Computed values

Compound & Symmetry & Case & expt. & Method & Remark & Result \\
\hline
Na2SiO2(OH)2·4H2O & P-1 & Al_Si, under the most favorable growth conditions for the defect & - & r²SCAN+rVV10 with HSE06 band edges & further charges may be stable & midgap formation energy 0.99 eV \\
NiIr3O6 & P2/m & - & - & r²SCAN & - & local magnetic moment on Ni 1.57 μ_B \\
ZrPdSi & Pnma & (001) surface, ending in Pd over Si & - & r²SCAN & - & vacuum work function 4.15 eV \\
In3(PO4)2 & I-43d & (100) surface, ending in half a plane of O over P, 2 O, 3 In, 2 O, P, 4 O and P & - & r²SCAN & - & direction-averaged surface stress (tensile positive) 0.8 N/m \\
Ca3AlSb3 & Pnma & (001) slab, outermost layer Ca, subsurface CaSb & - & r²SCAN+rVV10 & - & specific surface energy 0.66 J m⁻² \\
Ba5Ru2O10 & P63/mmc & (0001) surface, ending in half a plane of O over Ba & - & r²SCAN & - & site-projected magnetic moment of the outermost Ru atoms 1.40 μ_B \\
MgIn2S4 & Fd-3m & interstitial In & - & r²SCAN with HSE06 band edges & further charges may be stable & full width at half maximum of the emission band at 300 K for hole capture at charge +2 0.36 eV \\
ZnGa2GeN4 & I-42m & Si_Ga, at the chemical potentials of the host's decomposition phases & - & r²SCAN with HSE06 band edges & - & charge-state +1 formation energy (EF at the VB maximum) -1.44 eV; charge-state 0 formation energy (EF at the VB maximum) 1.53 eV \\
Ag2SeO3 & P21/c & - & formation enthalpy = -87.3 kcal/mol (298 K) & r²SCAN & - & enthalpy of formation -0.56 eV atom⁻¹ \\
Ag2SnTeS2 & Imm2 & Ag_Sn, under the most favorable growth conditions for the defect & - & r²SCAN+rVV10 with HSE06 band edges & further charges may be stable & charge-state +2 formation energy (EF at the VB maximum) 2.37 eV; charge-state +1 formation energy (EF at the VB maximum) 1.90 eV; charge-state -1 formation energy (EF at the VB maximum) 1.94 eV; charge-state -2 formation energy (EF at the VB maximum) 2.71 eV; charge-state -3 formation energy (EF at the VB maximum) 3.98 eV \\
monoclinic HfO2 & P21/c & H_i–H_i center & - & HSE06 & - & (2+/0) CTL above the VBM 3.46 eV; (2+/0) CTL below the CBM 2.23 eV; (0/2-) CTL above the VBM 4.62 eV; (0/2-) CTL below the CBM 1.07 eV \\
BaTe & P63/mmc & Li_i, under the most favorable growth conditions for the defect & - & r²SCAN+rVV10 with HSE06 band edges & - & midgap formation energy 0.19 eV \\
α-Zn2V2O7 & - & Mo_V & - & r²SCAN with HSE06 band edges & further charges may be stable & (+/0) CTL above the VBM 3.13 eV; (+/0) CTL below the CBM 0.91 eV \\
sodalite-type Mg4P6N12S & - & F_S & - & HSE06 & - & (+/0) CTL above the VBM 3.77 eV; (+/0) CTL below the CBM 2.58 eV; (0/-) CTL above the VBM 4.27 eV; (0/-) CTL below the CBM 2.08 eV; (-/2-) CTL above the VBM 6.20 eV; (-/2-) CTL below the CBM 0.16 eV \\
beta-Ga2O3 & - & V_Ga–H_i center & - & PBE0 & the host may rearrange around v_Ga–H_i(+1); v_Ga–H_i can rearrange into a lower defect & (+/-) CTL above the VBM 1.91 eV \\
TlPt2Se3 & P-3m1 & N_Se, under the most favorable growth conditions for the defect & - & r²SCAN with HSE06 band edges & - & charge-state +1 formation energy (EF at the VB maximum) 3.38 eV; charge-state 0 formation energy (EF at the VB maximum) 3.27 eV; charge-state -1 formation energy (EF at the VB maximum) 4.07 eV \\